{"compound": "ordered W0.5Mo0.5Se2", "space_group": "P-6m2", "system": "biaxial ε∥ = +1%, (0001) plane", "method": "PBE+D3(BJ)", "mean atomic volume [A^3/atom]": 20.1}
{"compound": "Pb2HfRuO6", "space_group": "C2/m", "method": "r2SCAN+rVV10", "remark": "doubtful: it includes the strain energy of another functional's geometry", "formation energy per atom [eV per atom]": -2.08}